Computed values

crystal & space group & theory & formation energy [eV atom⁻¹] \\
\hline
Pd$_{2}$AlSi & P2$_{1}$/c & PET-MAD-S 1.6 (machine-learned potential) & -0.7 \\